Computed values

| Formula | Symmetry | Case | Functional | Remark | Result |
|---|---|---|---|---|---|
| gaseous ZnPh | - | name: phenylzinc | ωB97M-V//ωB97X-D3(BJ) | - | ΔE_relax (cation, neutral geometry → cation geometry) -0.13 eV; ΔE_relax (anion, neutral geometry → anion geometry) -0.09 eV |
| MoOI₄ on Mo(321) | - | - | detailed balance with unit sticking on rev-vdW-DF2 | this method missed its lab check on binding energies; some starts fell apart, so it may be short-lived | log10 k_des (s⁻¹) at 200 °C -71.2; log10 k_des (s⁻¹) at 300 °C -55.6; log10 k_des (s⁻¹) at 400 °C -44.7 |
| elementary step CH₂NH₂* → CHNH₂* + H* at the Co/Si-terminated (110) surface of CoSi₂ | - | - | harmonic transition-state theory on rev-vdW-DF2 | this method missed its lab check on barriers | log10 of the rate constant of the forward reaction in s⁻¹ at 200 °C 2.8; log10 of the rate constant of the forward reaction in s⁻¹ at 300 °C 4.6; log10 of the rate constant of the forward reaction in s⁻¹ at 400 °C 5.9; common logarithm of the rate constant of the back reaction in s⁻¹ per site, at 300 °C and unit coverages 6.5 |
| tetragonal (P42/nmc) Hf0.5Zr0.5O2 | - | clamped to the polar phase's (001) plane at +1% biaxial strain, in its own lowest orientation, one quasi-random Hf16Zr16O64 cell | DFT (LDA) | not checked against measurements | mean optical dielectric constant 5.35 |
| bare (111)-oriented aluminum surface | - | surface Al atom (bonded to 9 Al, and to O of the adsorbate; 0.2 Å above the adsorbate-free surface's top heavy atom) beside intact adsorbed H2O, coverage 0.91 per nm² | PBEsol ΔSCF on r²SCAN+rVV10 geometries | its lab check passed, but had no case like this | E_B(Al 2p3/2) (E_F = 0, calibrated to one experimental line) 73.16 eV; Al 2p3/2 core-level shift with respect to the substrate line 0.51 eV |
| short-circuited Re(0001)/Hf₀.₅Zr₀.₅O₂(001)/Re(0001) capacitor with a polar Pca2_1 film | - | 8 cation planes thick, ordered alloy, hcp Re strained to fit the film, abrupt single-domain model, polarization counted from cubic fluorite, at the interface that the polarization points away from | r²SCAN+rVV10 | not checked against measurements; the electrode is strained by up to 5.5% | vertical distance between the outermost film cations and the electrode's surface plane 2.72 Å; first-layer buckling of the electrode 0.05 Å; σ_Bader (electrode half next to the interface) 2.78 e/nm²; average net charge on the film's outermost oxygen atoms from Bader analysis -1.19 e; height of the film's outermost O atom relative to its last cation plane 1.32 Å |
| CH₃NH(ads) → CH₃N(ads) + H(ads) on Si-terminated Mo₅Si₃(110) | - | - | RPBE//rev-vdW-DF2 | - | forward activation barrier from the adsorbed reactant 1.39 eV |
| 4H-SiC | P63mc | interstitial C, net spin 2 μB at charge 0 and 1 μB at charge -1, in a metastable form at charge 0 | r²SCAN + one-dimensional multiphonon theory with HSE06 coupling | such values missed their lab check badly, and real capture can be far faster | electron capture cross-section σ_n at 300 K via direct multiphonon emission, defect charge q = 0 before capture 4.5e-15 cm² |